a shorted capacitor of wurtzite ZnO (0001) between Ni(111) electrodes, 8 cation planes thick, fcc Ni strained to fit the film, abrupt single-domain model, planes counted from the interface that the polarization points away from by r2SCAN+rVV10 (remark: not checked against measurements) => mean cation Bader charge in cation plane 7 1.26 e, mean cation Bader charge in cation plane 8 1.05 e
wurtzite Al₀.₆₇Sc₀.₃₃N(0001) film sandwiched between Ti-terminated TiN(111) electrodes under short-circuit conditions, 8 cation planes thick, ordered alloy with zigzag chains of the rarer cation, rock-salt TiN strained to fit the film, abrupt single-domain model, polarized from bottom to top, with one added H atom in the layer of cation plane 7 from the bottom, one per 55 Å², neutral cell, planes counted from the interface that the polarization points away from by r2SCAN+rVV10 (remark: not checked against measurements; the electrode is strained by up to 5.6%) => mean cation Bader charge in cation plane 7 2.22 e, mean cation Bader charge in cation plane 8 1.68 e
ferroelectric Pca2_1 ZrO₂(001) film sandwiched between W(110) electrodes under short-circuit conditions, 8 cation planes thick, bcc W strained to fit the film, abrupt single-domain model, polarization counted from cubic fluorite, with 1 O added for each outermost cation at its top interface, polarized away from the top interface, planes counted from the interface that the polarization points away from by r2SCAN+rVV10 (remark: not checked against measurements) => mean cation Bader charge in cation plane 7 2.67 e, mean cation Bader charge in cation plane 8 2.30 e
short-circuited CoAl/PbTiO₃/CoAl (001) heterostructure with Co-terminated CoAl and with PbTiO₃ in the tetragonal P4mm phase, 16 cation planes thick, ending in TiO2 below and PbO above, CsCl-type CoAl strained to fit the film, abrupt single-domain model, polarized away from the top interface, planes counted from the interface that the polarization points away from by r2SCAN+rVV10 (remark: not checked against measurements) => mean cation Bader charge in cation plane 7 1.43 e, mean cation Bader charge in cation plane 8 2.30 e, mean cation Bader charge in cation plane 9 1.43 e, mean cation Bader charge in cation plane 10 2.30 e, mean cation Bader charge in cation plane 11 1.43 e, mean cation Bader charge in cation plane 12 2.30 e
a shorted capacitor of polar (Pca21) Hf0.5Zr0.5O2 (001) between W(110) electrodes, 8 cation planes thick, ordered alloy, bcc W strained to fit the film, abrupt single-domain model, polarization counted from cubic fluorite, with Sr in place of all the outermost cations and 1 O removed for each outermost cation at its top interface, polarized toward the top interface, planes counted from the interface that the polarization points away from by r2SCAN+rVV10 (remark: not checked against measurements; the film became distorted at an interface) => mean cation Bader charge in cation plane 7 2.61 e, mean cation Bader charge in cation plane 8 1.53 e
a shorted capacitor of polar (Pca21) Hf0.5Zr0.5O2 (001) between O-ended RuO2(100) electrodes, 8 cation planes thick, ordered alloy, rutile RuO2 strained to fit the film, abrupt single-domain model, polarization counted from cubic fluorite, with 1 O added for each outermost cation at its top interface, polarized away from the top interface, planes counted from the interface that the polarization points away from by r2SCAN+rVV10 (remark: not checked against measurements) => mean cation Bader charge in cation plane 7 2.66 e, mean cation Bader charge in cation plane 8 2.63 e
a shorted capacitor of tetragonal (P4mm) KNbO3 (001) between Ir(001) electrodes, 16 cation planes thick, ending in NbO2 below and KO above, fcc Ir strained to fit the film, abrupt single-domain model, polarized toward the top interface, reached by spontaneous reversal from the opposite polarity, planes counted from the interface that the polarization points away from by r2SCAN+rVV10 (remark: not checked against measurements) => mean cation Bader charge in cation plane 7 2.85 e, mean cation Bader charge in cation plane 8 0.83 e, mean cation Bader charge in cation plane 9 2.85 e, mean cation Bader charge in cation plane 10 0.83 e, mean cation Bader charge in cation plane 11 2.85 e, mean cation Bader charge in cation plane 12 0.83 e
ferroelectric Pca2_1 HfO₂(001) film sandwiched between W(110) electrodes under short-circuit conditions, 8 cation planes thick, bcc W strained to fit the film, abrupt single-domain model, polarization counted from cubic fluorite, polarized from bottom to top, with one O moved from the film's outermost layer into the electrode at the bottom interface, one per 79 Å², neutral cell, planes counted from the interface that the polarization points away from by r2SCAN+rVV10 (remark: not checked against measurements) => mean cation Bader charge in cation plane 7 2.65 e, mean cation Bader charge in cation plane 8 2.28 e
a shorted capacitor of wurtzite AlN (0001) between Al(111) electrodes, 8 cation planes thick, fcc Al strained to fit the film, abrupt single-domain model, polarized from bottom to top, with one N vacancy in the layer of cation plane 4 from the bottom, one per 58 Å², neutral cell, planes counted from the interface that the polarization points away from by r2SCAN+rVV10 (remark: not checked against measurements; an electrode reconstructed) => mean cation Bader charge in cation plane 7 2.40 e, mean cation Bader charge in cation plane 8 2.08 e
a shorted capacitor of polar (Pca21) Hf0.5Zr0.5O2 (001) between Nb-ended NbN(111) electrodes, 8 cation planes thick, ordered alloy, rock-salt NbN strained to fit the film, abrupt single-domain model, polarization counted from cubic fluorite, polarized from bottom to top, with one O moved from the film's outermost layer into the electrode at the top interface, one per 79 Å², neutral cell, planes counted from the interface that the polarization points away from by r2SCAN+rVV10 (remark: not checked against measurements; an electrode reconstructed) => mean cation Bader charge in cation plane 7 2.65 e, mean cation Bader charge in cation plane 8 2.01 e
a shorted capacitor of tetragonal (P4mm) PbZr0.5Ti0.5O3 (001) between Al(001) electrodes, 16 cation planes thick, ending in (Zr,Ti)O2 below and PbO above, ordered alloy, fcc Al strained to fit the film, abrupt single-domain model, polarized toward the top interface, planes counted from the interface that the polarization points away from by r2SCAN+rVV10 (remark: not checked against measurements; an electrode reconstructed) => mean cation Bader charge in cation plane 7 2.45 e, mean cation Bader charge in cation plane 8 1.39 e, mean cation Bader charge in cation plane 9 2.45 e, mean cation Bader charge in cation plane 10 1.39 e, mean cation Bader charge in cation plane 11 2.45 e, mean cation Bader charge in cation plane 12 1.39 e